Computed values

- Nb5Ru6Pt in C2/m, #12: r²SCAN density of states within about 0.4 eV of the Fermi level 0.680 states/eV per atom
- TiNb2WAl12 in Cmm2, #35, neutral H_i defect, periodic cell with 48 atoms: BEEF-vdW density of states within about 0.4 eV of the Fermi level 0.224 states/eV per atom
- Fe6Ge2P in P-62m, #189, neutral V_Ge defect, periodic cell with 27 atoms: GGA-PBEsol density of states within about 0.4 eV of the Fermi level 0.756 states/eV per atom, spin polarisation near the Fermi level -62.74 %, net spin moment of the cell 36.54 μB, largest spin moment on one atom 2.479 μB
- Hf5TiSi4 in P4/m, #83: SOGGA density of states within about 0.4 eV of the Fermi level 0.711 states/eV per atom, energy of mixing from Hf3Si2 and Ti3Si2 in the P4/mbm structure 4.385 meV/atom
- Ti6GaC in R-3, #148: LDA density of states within about 0.4 eV of the Fermi level 1.076 states/eV per atom
- HfTa2SnSe8 in P2/m, #10, neutral Ta_Se defect (next to 1 Sn and 2 Ta), periodic cell with 36 atoms: rVV10 density of states within about 0.4 eV of the Fermi level 0.294 states/eV per atom
- BaRh2GaAs in I4mm, Hg substituting for Ga, 1 in 5: HSE06 density of states within about 0.4 eV of the Fermi level 0.232 states/eV per atom
- AgCu2Al4 in R-3m, #166, Hg_Al defect (next to 12 Al), 1-in-16 replacement: r²SCAN+SOC density of states within about 0.4 eV of the Fermi level 0.261 states/eV per atom
- Sc2Co2Si in P-1, #2: r²SCAN density of states within about 0.4 eV of the Fermi level 0.798 states/eV per atom
- Sr3Ti2RuO9 in Cmmm, #65: LDA density of states within about 0.4 eV of the Fermi level 0.261 states/eV per atom, spin polarisation near the Fermi level -1.27 %, largest spin moment on one atom 0.328 μB
- Co2HfCSi in Cmcm, #63, neutral C_i defect, periodic cell with 30 atoms: TASK density of states within about 0.4 eV of the Fermi level 0.597 states/eV per atom
- MgSc2Sn in P4/mmm, #123: r²SCAN+SOC density of states within about 0.4 eV of the Fermi level 0.908 states/eV per atom